{"formula": "Hf3ZrN", "sg": "Pm-3m", "xc": "r2SCAN", "density of states within about 0.4 eV of the Fermi level [states/eV per atom]": 0.818}
{"formula": "orthorhombic Ni5 Pd1 Pt2", "sg": "Cmmm", "xc": "MACE-MPA-0 (machine-learned potential)", "formation energy [eV/atom]": -0.04}
{"formula": "In8N4P2SbAs", "sg": "P1", "xc": "LDA", "remark": "doubtful: it includes the strain energy of another functional's geometry", "energy of mixing from In4N2PAs and In4N2PSb in the Cm structure [meV/atom]": 6.406}
{"formula": "tetragonal Al3 As2 Ga1 Sb2", "sg": "P-4m2", "case": "Zn on the Ga site, 1 in 4", "xc": "HSE06", "substitution energy [eV]": 0.75}
{"formula": "(100) monoclinic O4 V1 Zn2 surface", "sg": "C2/m", "case": "15.2 Å film", "xc": "HSE06", "remark": "doubtful", "calculated band gap [eV]": 2.71}
{"formula": "Co3 Ru2", "case": "film, in (001) orientation,, about 13 Å thick ({110} on the underlying cubic axes), with Cu for the outermost Ru", "xc": "HSE06", "magnetic moment [μB/atom]": 1.28}
{"formula": "Zr3SiO", "sg": "Cmcm", "xc": "r2SCAN", "formation energy [eV/atom]": -1.65}
{"formula": "(100) monoclinic Ge3 Si1 surface", "sg": "P21/m", "case": "13.7 Å film, hydrogen-capped", "xc": "PBEsol", "electron affinity [eV]": 3.72}
{"formula": "monoclinic Ba1 Cu1 Ir1", "sg": "C2/m", "case": "Sr on the Ba site, 1 in 12", "xc": "r2SCAN", "lattice constant a [Å]": 11.71, "lattice constant b [Å]": 4.442, "lattice constant c [Å]": 6.137, "mean distance from the doped site to its 11 nearest neighbours [Å]": 3.370, "change in volume per atom [%]": -0.655}
{"formula": "rhombohedral C4 N1 O3 Ti8", "sg": "R-3m", "case": "neutral O vacancy, 32-atom cell, from the pure elements", "xc": "HSE06", "remark": "doubtful: it includes the strain energy of another functional's geometry", "formation energy [eV]": 4.43}
{"formula": "tetragonal Ge1 Si4", "sg": "I41/amd", "case": "P on the Ge site, 1 in 10", "xc": "r2SCAN", "lattice constant a [Å]": 3.865, "lattice constant c [Å]": 27.34, "mean distance from the doped site to its 4 nearest neighbours [Å]": 2.339, "change in volume per atom [%]": -0.764}
{"formula": "trigonal Ba3 O9 Ta2 Ti1", "sg": "P-3m1", "xc": "SevenNet-l3i5 (machine-learned potential)", "bulk modulus [GPa]": 151}